HfZrSi2O8 (space group I-4m2), at 300 K
functional: r²SCAN
force from third-order IFCs as % of that from second-order IFCs at classical thermal displacements: 12
4ph percentage of the scattering rate of heat-carrying modes: 3
percentage contribution of tunneling to thermal conductivity: 2

LiNbO3-type magnesium titanate, at 300 K
functional: r²SCAN
force from third-order IFCs as % of that from second-order IFCs at classical thermal displacements: 15
4ph percentage of the scattering rate of heat-carrying modes: 4
percentage contribution of tunneling to thermal conductivity: 4

Zn4BeS5 (space group I-4m2), at 300 K
functional: r²SCAN
force from third-order IFCs as % of that from second-order IFCs at classical thermal displacements: 19
4ph percentage of the scattering rate of heat-carrying modes: 11
percentage contribution of tunneling to thermal conductivity: 1

Cu2BaSiSeS3 (space group P1), at 300 K
functional: r²SCAN
force from third-order IFCs as % of that from second-order IFCs at classical thermal displacements: 21
4ph percentage of the scattering rate of heat-carrying modes: 17
percentage contribution of tunneling to thermal conductivity: 19

Nb2FePtSn2 intermetallic (space group I-42d), at 300 K
functional: r²SCAN
force from third-order IFCs as % of that from second-order IFCs at classical thermal displacements: 12
4ph percentage of the scattering rate of heat-carrying modes: 3
percentage contribution of tunneling to thermal conductivity: 2

Ba5B4TeO14 (space group P4/mnc), at 300 K
functional: r²SCAN
force from third-order IFCs as % of that from second-order IFCs at classical thermal displacements: 14
4ph percentage of the scattering rate of heat-carrying modes: 25
percentage contribution of tunneling to thermal conductivity: 39

lithium triniobate (LiNb3O8) (space group Cm), at 300 K
functional: r²SCAN
force from third-order IFCs as % of that from second-order IFCs at classical thermal displacements: 15
4ph percentage of the scattering rate of heat-carrying modes: 13
percentage contribution of tunneling to thermal conductivity: 19

manganese tetrafluoride (MnF4) (space group P2_1/c), at 300 K
functional: r2SCAN+U+rVV10
force from third-order IFCs as % of that from second-order IFCs at classical thermal displacements: 16
4ph percentage of the scattering rate of heat-carrying modes: 19
percentage contribution of tunneling to thermal conductivity: 10

MgAlO5P (space group P2_1/c), at 600 K
functional: r²SCAN
force from third-order IFCs as % of that from second-order IFCs at classical thermal displacements: 18
4ph percentage of the scattering rate of heat-carrying modes: 16
percentage contribution of tunneling to thermal conductivity: 20

α-calcium zinc phosphate, at 600 K
functional: r²SCAN
force from third-order IFCs as % of that from second-order IFCs at classical thermal displacements: 20
4ph percentage of the scattering rate of heat-carrying modes: 31
percentage contribution of tunneling to thermal conductivity: 43

Ca2MgFeC4O12 (space group P-1), at 600 K
functional: r2SCAN+U
force from third-order IFCs as % of that from second-order IFCs at classical thermal displacements: 18
4ph percentage of the scattering rate of heat-carrying modes: 29
percentage contribution of tunneling to thermal conductivity: 35

AgCu2TaS4 (space group P-42m), at 300 K
functional: r²SCAN
force from third-order IFCs as % of that from second-order IFCs at classical thermal displacements: 19
4ph percentage of the scattering rate of heat-carrying modes: 19
percentage contribution of tunneling to thermal conductivity: 2

SrRu3O9 (space group P21/m), at 600 K
functional: r²SCAN
force from third-order IFCs as % of that from second-order IFCs at classical thermal displacements: 24
4ph percentage of the scattering rate of heat-carrying modes: 11
percentage contribution of tunneling to thermal conductivity: 23

lithium calcium uranium fluoride LiCaUF8 (space group I-4), at 300 K
functional: r2SCAN+U
force from third-order IFCs as % of that from second-order IFCs at classical thermal displacements: 20
4ph percentage of the scattering rate of heat-carrying modes: 14
percentage contribution of tunneling to thermal conductivity: 23

olivine cobalt orthosilicate, at 600 K
functional: r2SCAN+U
force from third-order IFCs as % of that from second-order IFCs at classical thermal displacements: 20
4ph percentage of the scattering rate of heat-carrying modes: 13
percentage contribution of tunneling to thermal conductivity: 21

BaSi(PO4)2 (space group C2/m), at 300 K
functional: r²SCAN
force from third-order IFCs as % of that from second-order IFCs at classical thermal displacements: 12
4ph percentage of the scattering rate of heat-carrying modes: 11
percentage contribution of tunneling to thermal conductivity: 6